Simulation summary

Within r2SCAN+rVV10, the reaction CH3S* → CH3* + S* at a full inhibitor layer of methanethiol (bound by MeSH → CH3S* + ½ H2; 6.1 per nm²) on clean Cu(111) surface (1.48 nm² supercell) (remark: this method missed its lab check on layers' densities and losses) is found to have an activation barrier of 1.35 eV. The reaction H* + H* → H2(g) (recombinative desorption) at the two atoms of one dimer (Si-H and Si-H) on otherwise Cl-terminated Si(001)-(2×1) (2.36 nm² surface cell) was studied in HSE06-D3(BJ)//r2SCAN+rVV10 with a ωB97M-V cluster correction (remark: r2SCAN+rVV10 missed its lab check on barriers), where its activation barrier equals 2.85 eV and its reverse barrier (from the adsorbed products) equals 0.63 eV. The reaction O-MoCl4* + AlHMe2 → O-MoHCl3* + AlMe2Cl (ligand swap with a co-reactant; following O-H* + MoCl5 → O-MoCl4* + HCl; the grafted Mo is bonded to one O of the surface) on α-cristobalite SiO2(101) with 4.9 single silanols per nm² (1.63 nm² cell) was studied in RPBE//r2SCAN+rVV10 (remark: not checked against measurements; a lower path may exist), where its activation barrier (from the adsorbed state) equals 0.13 eV, its transition-state energy (relative to the separated reactants) equals -0.78 eV, its reverse barrier (from the adsorbed products) equals 0.15 eV and its overall barrier (largest rise from any state to a later one, desorption included) equals 0.13 eV. The reaction C2H5* → H* + C2H4(g) (β-hydride elimination; the group's β H atom goes to the Si atom that bore the alkyl) at two bonded surface atoms (Si-C2H5 and C-H) on otherwise H-covered 4H-SiC(11-20) (1.07 nm² cell) was studied in RPBE//r2SCAN+rVV10 (remark: not checked against measurements), where its activation barrier equals 4.38 eV and its reverse barrier (from the adsorbed products) equals 3.49 eV. Within r2SCAN+rVV10, the reaction SiH2Cl* → SiHCl* + H* (decomposition of an adsorbed fragment; the group's H moves to a surface Si atom that is two bonds from its site, and its Si atom bonds to a surface Ge atom that is two bonds from its site) at the two atoms of one dimer (Si-SiH2Cl and Si-Cl) on Si0.5Ge0.5(001)-(2×1) at the Si in-plane lattice parameter (ε = −2.0%), otherwise clean (2.36 nm² surface cell) (remark: this method missed its lab check on barriers; a state with two lone dangling bonds may have a lower, spin-polarized form; one random arrangement of the alloy; the saddle may be that of another motion) is found to have an activation barrier of 0.75 eV and a reverse barrier of 1.14 eV. The reaction Mg(C5H5)2(g) + H* → MgC5H5* + C5H6(g) (exchange with a surface group; the molecule's C atom bonds to the surface group's H atom, and the rest of the molecule stays on the surface) at a surface N adatom on In0.25Ga0.75N(0001) 2×2 (N adatoms, H-covered) (1.11 nm² surface cell) was studied in ωB97M-V//r2SCAN+rVV10 (remark: not checked against measurements; one random arrangement of the alloy), where its activation barrier (from the adsorbed state) equals 2.15 eV, its transition-state energy (relative to the separated reactants) equals 0.40 eV, its reverse barrier (from the adsorbed state) equals 1.17 eV and its overall barrier (largest rise from any state to a later one, desorption included) equals 2.41 eV. Within rev-vdW-DF2//r2SCAN+rVV10, the reaction Ti(NMe2)4 → Ti(NMe2)3* + NMe2* (Ti(NMe2)4 = tetrakis(dimethylamido)titanium) on amorphous TiO2 surface bearing 4.1 OH groups per nm² (1.46 nm² supercell) (remark: r2SCAN+rVV10 missed its lab check on barriers; a higher saddle may lie on the way; one patch of a glass that a learned potential made) is found to have an activation barrier (from the adsorbed state) of 0.13 eV and a transition-state energy (relative to the separated reactants) of -1.35 eV. Within PBE0-D3(BJ) on r2SCAN+rVV10 geometries, the reaction Al-O + H2O → Al-OH + H-O of one molecule with one Al-O bond in amorphous MgAl2O4 (at one 1.84 Å bond picked for a low transition state, with the attacked Al bonded to 5 O, and the leaving O to 2 Al and 1 Mg at angles of 94° and 141° to the bond) (remark: barely checked against measurements; a learned potential made the glass; other bonds change too; probably about 0.2 eV too low, to judge by coupled cluster on molecules; the search is unsure in glasses with a metal; includes the molecule's move from another atom, where it may react more easily; leaves out any barrier to the bond's final parting) is found to have an activation barrier (from the molecule's lowest state beside the bond) of 0.53 eV. Within HSE06-D3(BJ)//r2SCAN+rVV10, the reaction OH* + aniline → NHPh* + H2O on GaN(0001) with θ(OH) = 0.75 and θ(H2O) = 0.25 per top-layer Ga atom (1.05 nm² supercell) (remark: r2SCAN+rVV10 missed its lab check on barriers; other bonds change too; the polar slab has an unscreened field; the slab has a lower form) is found to have an activation barrier (from the adsorbed state) of 1.11 eV and a transition-state energy (relative to the separated reactants) of 0.34 eV. Within r2SCAN+rVV10, the ligand transfer F* + TiCl4 → Cl* + TiFCl3, which hands Cl to a top La atom (originally bonded to 9 F) on LaF3(0001) slab (1.33 nm² surface cell) (remark: this method missed its lab check on barriers; a higher saddle may lie on the way; other bonds change too; the saddle may be that of another motion) is found to have an activation barrier (from the adsorbed state) of 0.43 eV, a transition-state energy (relative to the separated reactants) of -0.89 eV, a reverse barrier (from the adsorbed products) of 0.78 eV and an overall barrier (largest rise from any state to a later one, desorption included) of 1.30 eV. The reaction N-SiH2(NHtBu)* + NH3 → N-SiH2(NH2)* + tBuNH2 (co-reactant's ligand exchange; following N-H* + SiH2(NHtBu)2 → N-SiH2(NHtBu)* + tBuNH2; the grafted Si is bonded to one NH of the surface) on β-Si3N4(0001) with 6.0 NH2 and 6.0 NH per nm² (1.50 nm² cell) was studied in ωB97M-V//r2SCAN+rVV10 with a CCSD(T) cluster correction (remark: r2SCAN+rVV10 missed its lab check on barriers), where its activation barrier (from the adsorbed state) equals 1.59 eV, its transition-state energy (relative to the separated reactants) equals 1.23 eV, its reverse barrier (from the adsorbed products) equals 1.66 eV and its overall barrier (largest rise from any state to a later one, desorption included) equals 1.59 eV. Within rev-vdW-DF2//r2SCAN+rVV10, the reaction C3H7O* + H2 → iPrOH + H* at a full inhibitor layer of isopropanol (bound by iPrOH + OH* → C3H7O* + H2O; 3.6 per nm²) on amorphous Al2O3 surface bearing 7.2 OH groups per nm² (1.11 nm² supercell) (remark: r2SCAN+rVV10 missed its lab check on layers' densities and losses; one patch of a glass that a learned potential made; the slab has a lower form) is found to have an activation barrier (from the adsorbed state) of 1.60 eV, a transition-state energy (relative to the separated reactants) of 1.52 eV, a reaction energy (from the separated reactants to the adsorbed products) of 1.43 eV, a reaction energy (from the separated reactants to the separated products) of 2.27 eV and a desorption energy of the gaseous product of 0.84 eV. Within rev-vdW-DF2//r2SCAN+rVV10, the reaction RuCpEt(CO)2 → Ru(C5H5)Et(CO)* + CO (RuCpEt(CO)2 = dicarbonyl(cyclopentadienyl)(ethyl)ruthenium) on amorphous Ta2O5 surface bearing 4.7 OH groups per nm² (1.27 nm² supercell) (remark: r2SCAN+rVV10 missed its lab check on barriers; one patch of a glass that a learned potential made; the saddle may be that of another motion; the slab has a lower form) is found to have an activation barrier (from the adsorbed state) of 2.28 eV and a transition-state energy (relative to the separated reactants) of 1.29 eV. Within optB88-vdW//r2SCAN+rVV10, the reaction [C2H3O2]* + Hf(NO3)4 → NO3* + [C2H3O2]Hf(NO3)3* at a full inhibitor layer of acetic acid (bound by AcOH → C2H3O2* + ½ H2; 7.6 per nm²) on clean Ru(0001) surface (1.57 nm² supercell) (remark: not checked against measurements; an inhibitor lifts off the surface, over an unknown barrier; an unconfirmed saddle; the adsorbed precursor is ionized, so this holds only at about one per cell) is found to have an activation barrier (from the adsorbed state) of 0.73 eV. Within r2SCAN+rVV10, the reaction Si2Cl6 → Si(SiCl3)Cl2* + Cl* on clean TiN(100) (1.16 nm² supercell) (remark: this method missed its lab check on barriers; a lower path may exist; an unconfirmed saddle; the adsorbed molecule has a nearly broken bond) is found to have an activation barrier (from the adsorbed state) of 0.13 eV. The ligand transfer O* + CCl4 → O-CCl3* + Cl*, which hands Cl to a top Hf atom (originally bonded to 6 O) on bare monoclinic HfO2(-111) (1.31 nm² cell) was studied in rev-vdW-DF2//r2SCAN+rVV10 (remark: not checked against measurements; a lower path may exist; the ligand ends on another atom; the saddle may be that of another motion), where its activation barrier (from the adsorbed state) equals 1.44 eV, its transition-state energy (relative to the separated reactants) equals 0.78 eV, its reverse barrier equals 3.59 eV and its overall barrier (largest rise from any state to a later one) equals 1.44 eV.